First-principles data

Crystal, System, Theory, Remark, Segregation energy from the same sort of site in bulk CuAl2 (negative if bound) at the most stable site [eV]
Ni substituting for Cu at the Σ5 (310)[001] symmetric tilt grain boundary in θ-CuAl2, solute coverage 1.1 atoms/nm², GGA-PBEsol, not checked against measurements; may include another fault beside the boundary, -0.04